With DFT-PBE, we obtain for a tetragonal TiNbRu2(110) slab [P4/mmm] (thickness t = 6.5 Å) a work function of 4.2 eV.
Calculations on the (010) surface of CdSb [Pbca] (8.3 Å film) with DFT-PBEsol yield an ionization energy of 4.5 eV.
Calculations on Cl substituting for Se (site 3 of 6) in HgZn5Se6 [Pm] (16.7% Cl) with PBEsol+D3(BJ) yield a calculated gap between filled and empty levels of 0.000 eV.
Calculations on Ga6PNAs3Sb [Cm] with DFT-PBE yield a density of states within about 0.4 eV of the Fermi level of 0.088 states/eV per atom and an energy of mixing from Ga6P2As3Sb and Ga6N2As3Sb in the Cm structure of -6.303 meV/atom.
Calculations on the (0001) surface of β-Si3N4 [P63/m] (4.4 Å film) with vdW-DF-C09 yield an electron affinity of 4.7 eV. Experimentally, Si3N4 (amorphous) has an electron affinity of 2 eV.
With PBE+D3(BJ), we obtain for monoclinic ZrSnS2Se2 [P2/m] an energy of formation of -0.9 eV/atom.
Calculations on InGa6As2Sb5 [R3m] with DFT-PBEsol yield a density of states within about 0.4 eV of the Fermi level of 0.050 states/eV per atom.
With DFT-PBE, we obtain for a Si-on-Sb substitution (SiSb) (next to 2 Se and 4 Te) in a sheet of ordered Sb2Se0.5Te2.5 (1/8 substitution) a work function of 4.9 eV.
Calculations on monoclinic Pt3Se2Te4 [Cm] with DFT-PBE yield a density of states within about 0.2 eV of the Fermi level of 0.337 states/eV per atom.
With DFT-r2SCAN, we obtain for an orthorhombic SnHfO4(100) slab [Cmmm] (thickness t = 6.8 Å) a mean distance to the nearest neighbour of 1.997 Å, a distance between the film's outermost nuclei of 6.301 Å and a shortest distance between two atoms of 1.946 Å.
With DFT-PBEsol, we obtain for a cubic tantalum(110) slab [Im-3m] (thickness t = 20.9 Å) a mean distance to the nearest neighbour of 2.808 Å, a distance between the film's outermost nuclei of 18.39 Å and a shortest distance between two atoms of 2.764 Å.
Calculations on Al substituting for Ge in SnGeO4 [Cmmm] (1 in 4) with DFT (LDA) yield a calculated widest gap near the Fermi level of 0.766 eV and a calculated gap between filled and empty levels of 0.000 eV.